1. monoclinic Rb$_2$LuSbTe$_4$ [P2/m]: DSH calculated E$_g$^dir 1.976 eV
2. KAuS2 [P4/mbm]: r2SCAN volume 24.8 Å^3/atom
3. triclinic Zr$_2$Ta$_5$NbO$_{12}$ [P1]: r2SCAN hole effective mass (harmonic mean over directions) 2.520 m₀, highest zone-center phonon frequency of the computed cell 779.8 1/cm, enthalpy of mixing ΔH$_{mix}$ from the R$\bar{3}$ end members ZrNb$_3$O$_6$ and ZrTa$_3$O$_6$ -1.912 meV/atom
4. rhombohedral Ga$_2$NAs [R3m], at 12 GPa: mBEEF calculated band gap E$_g$ 0.00 eV
5. rhombohedral Zr$_2$PdAl$_3$ [R$\bar{3}$m]: EAM (force field) (remark: doubtful: it relaxed to a cell whose proportions differ from the given one's by over 8%) minimum optical phonon frequency ω$_{min}$ at the Γ point (imaginary modes negative) 84.92 1/cm
6. InAlAsSb [Pmm2]: SCAN+rVV10 volume 28.2 Å^3/atom
7. trigonal Sn$_2$PtTe$_6$ [P$\bar{3}$m1]: r2SCAN+rVV10 formation enthalpy -0.25 eV per atom
8. hexagonal TaRuGe [P$\bar{6}$m2]: SG4 electronic DOS in a window of about ±0.2 eV centered on the Fermi energy 0.492 states/eV per atom, average Fermi velocity 5.874 10⁵ m/s, orientationally averaged unscreened plasma frequency 5.734 eV, in-plane Drude plasma frequency 5.065 eV, c-axis Drude plasma frequency 6.880 eV, (ρλ)_avg over directions 9.742 10⁻¹⁶ Ω m²